When tetragonal KAuSe2 (space group P4/mbm) (biaxially strained by -3% in the (100) plane) is calculated with PBEsol (remark: doubtful), the static dielectric constant is 10.7.